Computed values

crystal & space group & case & functional & remark & result \\
\hline
amorphous SiO2 containing 1.4 free OH per nm² & - & reaction Si* + TiF4(g) → [1 Ti in Si's place]* + SiF4(g) at a top Si atom (originally bonded to 4 O), A = 1.45 nm² per surface cell & RPBE//r²SCAN+rVV10 & not checked against measurements; one patch of a glass that a learned potential made; the site is in a strained three-membered ring; the surface is metastable, as it has a lower form & energy change of the conversion reaction -0.16 eV \\
orthorhombic zirconium disilicide & No. 63 & Be solute, rich limits from the elemental reference phases or the onset of spontaneous vacancy formation, neglecting secondary compound phases & RPBE on r²SCAN geometries & the same calculation in r2SCAN missed its lab check & activation energy for Si-vacancy-mediated diffusion at equilibrium under Zr-rich conditions, referenced to the most stable site 1.46 eV; activation energy for Si-vacancy-mediated diffusion at equilibrium under Si-rich conditions, referenced to the most stable site 2.29 eV \\
amorphous multicomponent oxide with In, Ga and Zn cations in a mole ratio of 4:1:1 & - & O atom (bonded to 3 In and 1 Ga; to 3 In without the defect; 3.54 Å from the defect) at interstitial H (charge -1; as H on metal; nearest metals In at 1.8 Å, In at 3.1 Å, In at 3.4 Å, In at 3.5 Å and In at 3.5 Å) & LAK on r²SCAN geometries & such values missed their lab check; a learned potential made the glass; usually not the lowest form at this charge & ¹⁷O quadrupolar coupling constant C_Q 2.39 MHz \\
HCl* → Cl* + H* step on Al-terminated Al3Ti(110) carrying a preadsorbed chlorine density of 11.4 per nm² & - & lateral cell area: 1.4 nm² & RPBE//rev-vdW-DF2 & not checked against measurements; the surface itself rearranges; the layer rearranges into a lower form than its reference; an adsorbed state may be short-lived; the layer has a lower arrangement that the search missed; may include a further rebuilding of the surface & ΔE_rxn (species adsorbed separately) -0.17 eV \\
Ta(NtBu)(NEt2)3 adsorbed on bare rutile TiO2(110) & - & associative (non-dissociative) adsorption at 0.65 nm⁻² & ωB97M-V//r²SCAN+rVV10 & not checked against measurements; depends on the slab's thickness; at best metastable, as a reacted form is lower in r2SCAN+rVV10 & E_slab+ads − E_slab − E_ads,free -1.57 eV \\
bare α-Al2O3(0001) & - & reaction AlMe2(OiPr) → AlMe(OiPr)* + Me* (dissociative adsorption), lateral cell size 1.37 nm² & HSE06-D3(BJ)//r²SCAN+rVV10 & - & computed E_gap (thin slab, incl. surface states, before reaction) 6.16 eV; vacuum-referenced highest occupied level of the unreacted slab -7.44 eV; energy of the slab's lowest unoccupied state relative to the vacuum level before reaction -1.28 eV; computed gap between the highest occupied and lowest unoccupied levels of the thin slab bearing the adsorbed products (surface states included) 5.88 eV \\
extra Ag atom in organosilicate glass (SiCOH) with one methyl group to three Si & - & averaged over the lowest-energy site in each cell & DD-PBE0 on r²SCAN geometries & not checked against measurements; the glass is a bond-switching model & (2+/1+) thermodynamic transition level above the valence band edge 1.63 eV; (1+/0) thermodynamic transition level above the valence band edge 6.35 eV; (0/1-) thermodynamic transition level above the valence band edge 7.62 eV \\
surface reaction ZrI4* + AlCl2* → AlCl2I* + ZrI3* on an Al-terminated (110) slab of D0_23 ZrAl3 & - & - & harmonic transition-state theory on RPBE//rev-vdW-DF2 & - & log10 k_fwd (s⁻¹ per site, unit coverages) at 200 °C 8.1; log10 k_fwd (s⁻¹ per site, unit coverages) at 300 °C 8.9; log10 k_fwd (s⁻¹ per site, unit coverages) at 400 °C 9.4; log10(k_rev/s⁻¹) at 300 °C, per site at unit coverages 9.7 \\
reactant complex of the gas-phase abstraction Co(tmeda)Cl2 + Cl → Co(CH3N(CH2)CH2CH2N(CH3)CH3)Cl2 + HCl & - & triplet; tmeda: tetramethylethylenediamine & ωB97X-D3(BJ) & - & ΔS(298 K, 1 bar) relative to separated reactants -151.6 J/(mol K); Co···Cl separation in the additional bonding contact between the reactants 2.22 Å; Co-Cl MBO (additional reactant–reactant bond) 0.88; Hirshfeld fragment charge (first reactant) 0.27 e; N_α − N_β on the first reactant fragment 1.90 \\
interstitial oxygen in amorphous indium gallium zinc oxide (In:Ga:Zn = 4:2:3) & - & at a site where it rests at charge 0 as a peroxide ion, with O bonded to In at 2.14 Å, In at 2.25 Å, In at 2.34 Å, and O bonded to In at 2.15 Å & r2SCAN & a learned potential made the glass; not checked against measurements, and a related check on crystals missed; a single hole may be bound too weakly; one site in one model; includes a lasting rearrangement of the glass & effective correlation energy U_eff -0.39 eV \\
bare, unpassivated NiSi(010) (space group No. 62, Pnma setting, b shortest) & - & Cl atom (in Cl4W; bonded to W, and to Ni of the surface; Cl-W 2.35 Å, Cl-surface Ni 2.43 Å) of reacted WCl5 (split into Cl4W (on Ni and Si) and Cl (on Si)), adsorbate coverage of 0.89 per nm² & r²SCAN ΔSCF on r²SCAN+rVV10 geometries & not checked against measurements; the thin slab distorts; the surface is metastable, as it has a lower form; other products may be lower & Cl 2p3/2 BE shift (after adding the work function of the surface without adsorbates, reference: Cl attached to H in HCl vapor) -4.12 eV; Cl 2p3/2 BE shift, initial-state part (adsorbate-free surface WF added, reference: Cl bonded to H in gas-phase HCl) 0.04 eV; Cl 2p3/2 BE shift due to final-state effects, referenced to Cl bound to H in HCl vapor (WF of the adsorbate-free surface added to the BE) -4.16 eV \\
bare TiN(100) & - & C atom (bonded to H, 2 C and Co) of intact adsorbed CoCp(CO)2, coverage 0.86 per nm² & PBEsol ΔSCF on r²SCAN+rVV10 geometries & its lab check passed, but had no case like this; partly dissociated, with a bond stretched by over 18% & C 1s binding energy (referenced to the Fermi level, calibrated to one measured line) 284.53 eV \\